Computed values

| Formula | Symmetry | Theory | Result |
|---|---|---|---|
| La2In3Sn3 | Pmmm | r2SCAN meta-GGA | density 7.42 g/cm³; energy above competing phases 0 meV/atom; cohesive energy 3.69 eV/atom; states at Fermi level 0.49 per eV per atom |
| In7CrV8O32 | C2/m | HSE06 hybrid DFT | calculated band gap 4.36 eV |